DFT results

According to HSE06 hybrid DFT, a pair made of a Si vacancy defect and Si-site B in 4H-SiC (space group P6_3mc, No. 186) (at two h-type Si lattice sites, spin moment 1 μB in the 0 charge state and 0 μB in the -1 charge state) (remark: the same atoms are lower as another defect; may be a broken-symmetry spin state; the spin is unsure; such values missed their lab check) has a Franck–Condon shift dFC in charge state 0, from the geometry of charge state -1 of 0.44 eV, a Huang–Rhys S of the final charge state 0 after a vertical transition at the geometry of charge state -1 of 10, an effective phonon energy at charge 0, 0/-1 configuration coordinate of 36 meV, a Franck–Condon shift dFC in charge state -1, from the geometry of charge state 0 of 0.65 eV, a Huang–Rhys S of the final charge state -1 after a vertical transition at the geometry of charge state 0 of 11 and an effective phonon energy at charge -1, 0/-1 configuration coordinate of 56 meV.

According to HISS, a pair made of an O vacancy defect and Zn-site Al in ZnGaInO4 (space group P2/m, No. 10) (ordered-cation cell, O site, neighbours 3 In + 1 Zn, d_avg = 2.12 Å, M = 1 μB (q = +2), M = 0 μB (q = +1), metastable at q = +1) (remark: one charge is never the lowest (negative U); the pair isn't bound at some charges; such values missed their lab check) has a Franck–Condon shift dFC in charge state +2, from the geometry of charge state +1 of 1.11 eV, a Huang–Rhys S of the final charge state +2 after a vertical transition at the geometry of charge state +1 of 43, an effective phonon energy at charge +2, +2/+1 configuration coordinate of 22 meV, a Franck–Condon shift dFC in charge state +1, from the geometry of charge state +2 of 0.88 eV, a Huang–Rhys S of the final charge state +1 after a vertical transition at the geometry of charge state +2 of 31 and an effective phonon energy at charge +1, +2/+1 configuration coordinate of 22 meV.

According to HSE06 hybrid DFT, Sc on Si's site in diamond cubic Si (space group Fd-3m) (net spin 0 μB at charge +1 and 1 μB at charge 0, in a metastable form at charge 0) (remark: it has rearranged away from the named sites; such values missed their lab check) has a Franck–Condon shift dFC in charge state +1, from the geometry of charge state 0 of 0.08 eV, a Huang–Rhys S of the final charge state +1 after a vertical transition at the geometry of charge state 0 of 3.2, an effective phonon energy at charge +1, +1/0 configuration coordinate of 25 meV, a Franck–Condon shift dFC in charge state 0, from the geometry of charge state +1 of 0.07 eV, a Huang–Rhys S of the final charge state 0 after a vertical transition at the geometry of charge state +1 of 3.1 and an effective phonon energy at charge 0, +1/0 configuration coordinate of 24 meV.

At the r2SCAN meta-GGA level, O-site S in α-Al2O3 (space group R-3c, No. 167) (overall spin moment 1 μB when the defect charge is +5, 0 μB when it is +4) (remark: it has rearranged away from the named sites; an unsure charge correction; such values missed their lab check) shows a Franck–Condon shift dFC in charge state +5, from the geometry of charge state +4 of 1.34 eV, a Huang–Rhys S of the final charge state +5 after a vertical transition at the geometry of charge state +4 of 28, an effective phonon energy at charge +5, +5/+4 configuration coordinate of 39 meV, a Franck–Condon shift dFC in charge state +4, from the geometry of charge state +5 of 1.43 eV, a Huang–Rhys S of the final charge state +4 after a vertical transition at the geometry of charge state +5 of 23 and an effective phonon energy at charge +4, +5/+4 configuration coordinate of 54 meV.

According to DD-r2SCAN, P on Si's site next to interstitial H in β-Si3N4 (space group P63/m) (net spin 0 μB at charge +2 and 1 μB at charge +1, in a metastable form at charge +2) (remark: a lower electronic state was found; it has rearranged away from the named sites; one charge is never the lowest (negative U); the pair isn't bound at some charges; such values missed their lab check) has a Franck–Condon shift dFC in charge state +2, from the geometry of charge state +1 of 4.63 eV.

According to r2SCAN meta-GGA, La on Hf's site in monoclinic HfO2 (space group P21/c) (net spin 1 μB at charge 0 and 0 μB at charge -1) (remark: from an extrapolated curve; such values missed their lab check) has a Franck–Condon shift dFC in charge state 0, from the geometry of charge state -1 of 0.69 eV and a Huang–Rhys S of the final charge state 0 after a vertical transition at the geometry of charge state -1 of 23.

At the DD-r2SCAN level, Si-site Pt in alpha-quartz SiO2 (space group P3_221, No. 154) (overall spin moment 2 μB when the defect charge is 0, 1 μB when it is -1) (remark: such values missed their lab check) shows a Franck–Condon shift dFC in charge state 0, from the geometry of charge state -1 of 1.09 eV, a Huang–Rhys S of the final charge state 0 after a vertical transition at the geometry of charge state -1 of 38, an effective phonon energy at charge 0, 0/-1 configuration coordinate of 22 meV, a Franck–Condon shift dFC in charge state -1, from the geometry of charge state 0 of 1.12 eV, a Huang–Rhys S of the final charge state -1 after a vertical transition at the geometry of charge state 0 of 34 and an effective phonon energy at charge -1, 0/-1 configuration coordinate of 25 meV.

At the HSE06 hybrid DFT level, Al on Si's site in Si2N2O (space group Cmc21) (net spin 2 μB at charge +1 and 1 μB at charge 0) (remark: from an extrapolated curve; such values missed their lab check) shows a Franck–Condon shift dFC in charge state +1, from the geometry of charge state 0 of 0.75 eV and a Huang–Rhys S of the final charge state +1 after a vertical transition at the geometry of charge state 0 of 11.

At the DD-r2SCAN level, an In vacancy defect in c-In2O3 (at the In site with 6 O neighbors (average distance 2.19 Å), spin moment 2 μB in the +1 charge state and 1 μB in the 0 charge state) (remark: the same atoms are lower as another defect; such values missed their lab check) shows a Franck–Condon shift dFC in charge state +1, from the geometry of charge state 0 of 1.06 eV, a Huang–Rhys S of the final charge state +1 after a vertical transition at the geometry of charge state 0 of 33, an effective phonon energy at charge +1, +1/0 configuration coordinate of 28 meV, a Franck–Condon shift dFC in charge state 0, from the geometry of charge state +1 of 1.18 eV, a Huang–Rhys S of the final charge state 0 after a vertical transition at the geometry of charge state +1 of 34 and an effective phonon energy at charge 0, +1/0 configuration coordinate of 31 meV.

At the r2SCAN meta-GGA level, Ga-site Na in GaN (overall spin moment 3 μB when the defect charge is +1, 2 μB when it is 0) (remark: the spin is unsure; such values missed their lab check) shows a Franck–Condon shift dFC in charge state +1, from the geometry of charge state 0 of 0.26 eV, a Huang–Rhys S of the final charge state +1 after a vertical transition at the geometry of charge state 0 of 5.8, an effective phonon energy at charge +1, +1/0 configuration coordinate of 28 meV, a Franck–Condon shift dFC in charge state 0, from the geometry of charge state +1 of 0.28 eV, a Huang–Rhys S of the final charge state 0 after a vertical transition at the geometry of charge state +1 of 5.4 and an effective phonon energy at charge 0, +1/0 configuration coordinate of 34 meV.

According to HSE06 hybrid DFT, Ag on Ge's site in diamond-cubic Ge (space group Fd-3m) (net spin 0 μB at charge +1 and 1 μB at charge 0) (remark: the spin is unsure; such values missed their lab check) has a Franck–Condon shift dFC in charge state +1, from the geometry of charge state 0 of 0.04 eV, a Huang–Rhys S of the final charge state +1 after a vertical transition at the geometry of charge state 0 of 3.9, an effective phonon energy at charge +1, +1/0 configuration coordinate of 9 meV, a Franck–Condon shift dFC in charge state 0, from the geometry of charge state +1 of 0.04 eV, a Huang–Rhys S of the final charge state 0 after a vertical transition at the geometry of charge state +1 of 4.6 and an effective phonon energy at charge 0, +1/0 configuration coordinate of 9 meV.

According to DD-r2SCAN, a vacancy of O in HfSiO4 (space group I41/amd) (net spin 0 μB at charge -2 and 1 μB at charge -3) (remark: the spin is unsure; a lower electronic state was found; such values missed their lab check) has a Franck–Condon shift dFC in charge state -2, from the geometry of charge state -3 of 0.97 eV, a Huang–Rhys S of the final charge state -2 after a vertical transition at the geometry of charge state -3 of 20, an effective phonon energy at charge -2, -2/-3 configuration coordinate of 40 meV, a Franck–Condon shift dFC in charge state -3, from the geometry of charge state -2 of 0.90 eV, a Huang–Rhys S of the final charge state -3 after a vertical transition at the geometry of charge state -2 of 18 and an effective phonon energy at charge -3, -2/-3 configuration coordinate of 39 meV.